Al4Se3S3 [Cm, No. 8], [001] axis strained uniaxially by +1%; rVV10; energy relative to the unstrained cell: 0.615 meV/atom; uniaxial stress, positive in tension: 0.900 GPa
YScPd2 [Fm-3m]; PET-OMat-S (machine-learned potential); bulk modulus: 97 GPa
NaNiCl3 [R-3]; MACE-MPA-0 (machine-learned potential); volume: 22.1 Å³/atom
CsLiZnS2 [C2/c, No. 15]; r2SCAN meta-GGA; static permittivity: 9.1